Simulation summary

| Crystal | Space group | System | Theory | Remark | Formation enthalpy [eV atom⁻¹] | lab value |
|---|---|---|---|---|---|---|
| W2MoSi6 | C222, No. 21 | - | LDA | doubtful: it includes the strain energy of another functional's geometry | -0.42 | - |
| AgAlSSe | Cc, No. 9 | - | r2SCAN | doubtful: it includes the strain energy of another functional's geometry | -0.82 | - |
| Mg2Pt3O8 | R-3m, No. 166 | - | PBEsol | - | -1.29 | - |
| InGa2Al3As2P4 | P1, No. 1 | - | PW91 | doubtful: it includes the strain energy of another functional's geometry | -0.47 | - |
| IrPtAu2 | P-6m2, No. 187 | - | LDA | - | 0.26 | - |
| TiSnSi2O8 | P3, No. 143 | - | PBE | - | -2.34 | - |
| Y2AlGa3N6 | P1, No. 1 | - | PBEsol | - | -1.08 | - |
| In3GaN4 | P-43m, No. 215 | - | PET-OMat-S+D3(BJ) (machine-learned potential) | - | -0.16 | - |
| beta-ZrSi | Cmcm | - | LDA | doubtful: it includes the strain energy of another functional's geometry | -1.01 | ZrSi (phase not stated): formation enthalpy -35.4 kcal/mol, or -0.768 eV/atom (298 K) |
| zinc-blende gallium antimonide | - | - | LAK | doubtful: it includes the strain energy of another functional's geometry | -0.27 | formation enthalpy -43.9 kJ/mol (298 K) |
| Ta5NbB4 | P4/m, No. 83 | - | PBE | - | -0.67 | - |
| TaNbAs2P2 | Cm, No. 8 | - | PBEsol | - | -0.66 | - |
| palmierite-type Ba3Nb2O8 | - | - | SevenNet-l3i5+D3(BJ) (machine-learned potential) | - | -2.88 | - |
| Ge2PBr | Pmn21, No. 31 | - | PBE | doubtful: it includes the strain energy of another functional's geometry | -0.25 | - |
| CdI2-type iron(II) iodide | - | two-dimensional structure, 1 ML | rev-vdW-DF2 | not the ground state | -0.29 | - |
| SnGe2S4O2 | P1 | - | MS2 | doubtful: it includes the strain energy of another functional's geometry | -0.71 | - |